{"compound": "4H-SiC", "system": "N_C–P_C, 4H polytype, charge +1, spin 1/2, on the hexagonal site of C and the hexagonal site of C, about C1 symmetry, nucleus: Si with 3 C at 1.86 to 1.87 Å and 1 N at 1.88 Å, 3.14 Å from the atom with the most spin", "method": "DD-PBE0 on HSE06 geometries", "remark": "sensitive to the k-mesh", "net unpaired spin inside the atomic Voronoi polyhedron [electrons]": 0.021}